DFT results

crystal	space group	functional	n(Ni 3d) per atom summed over filled states	EF-referenced center of mass of the occupied Ni 3d partial DOS [eV]	n(Zn 3d) per atom summed over filled states	EF-referenced center of mass of the occupied Zn 3d partial DOS [eV]	n(Ga 4s) per atom summed over filled states	EF-referenced center of mass of the occupied Ga 4s partial DOS [eV]
Ga4 Ni1 Sr2 Zn3	P4̄m2	r2SCAN	8.9	-1.54	9.9	-7.55	1.5	-6.27